## PrNiGe in Pnma
r2SCAN results
bulk modulus B_0: 71 GPa

## Ti6Ga2O in P-3m1
r2SCAN results
average volume per atom: 14.7 Å3/atom

## PbGe(BO3)2 in R-3
r2SCAN results
formation energy per atom: -2.11 eV per atom

## CuHg2GaSe4 (copper mercury gallium selenide) in I-42m, #121
the study of doping limits (r²SCAN+rVV10, against HSE06's band edges) results
n-type doping limit below the conduction band minimum: -0.26 eV
p-type pinning level E_pin − E_VBM: 0.20 eV

## Na2ZnTe2 (sodium zinc telluride) in Ibam, #72
r2SCAN results
ρ: 4.21 g/cm³
energy above the convex hull of competing phases: 8 meV atom⁻¹
E_coh: 2.53 eV per atom

## MgGa2Te2Se2 in C2, #5, (110) surface
r²SCAN+rVV10 results
specific surface energy: 0.55 J/m2

## LuY15Ag16Se32 (lutetium yttrium silver selenide) in P1, #1
HSE06 results
magnetization M: 0.00 Bohr magnetons per atom

## InGaTe (indium gallium telluride) in P3m1, #156
rev-vdW-DF2 results
magnetization M: 0.00 Bohr magnetons per atom

## NiGaSn in F-43m
r2SCAN results
formation energy per atom: -0.24 eV per atom

## Zr-Co-Cu-Sn compound Zr2CoCuSn2 in P3m1, #156
r²SCAN+rVV10 results
largest local moment: 0.70 μ_B
magnetic polarization J: 0.00 T
absolute value of the spin polarization at E_F: 0.00 %
energy change from FM to the most stable non-FM ordering: -5 meV per magnetic atom

## GeSiS3 in P21/c, #14
r²SCAN+rVV10 results
bulk modulus B_0: 21 GPa

## BaCaNi3Ge2 (barium calcium nickel germanide) in Pmma, #51
r2SCAN results
average volume per atom: 20.0 Å3/atom